Within GFN1-xTB (tight binding), AlB5N3P3 [Cm] (-2.4% equibiaxial strain in (001)) (remark: doubtful) is found to have a hole mass (harmonic mean over directions) of 0.504 m_e.
Y2F3Cl3 [P-6m2] was studied in PBEsol, where its mean electron mass equals 0.99 electron masses.
Within PBEsol, Pb3SeTe2 [P-3m1] (remark: doubtful: it includes the strain energy of another functional's geometry) is found to have an energy of formation of -0.40 eV per atom.
Within PBE+D3(BJ), alpha-quartz silica [P3221] (+1.5% equibiaxial strain in (11-20)) (remark: doubtful) is found to have a hole mass (harmonic mean over directions) of 3.268 m_e.